Computed values

Task: estimate the HSE06 result for Mo2As3 (C2/m) (+2% uniaxial strain along [001]).
Answer: N(E) within ~0.2 eV of EF 0.203 states/eV per atom

Task: estimate the HSE06 result for KBiSeTe (R3m).
Answer: ΔEf -0.8 eV/atom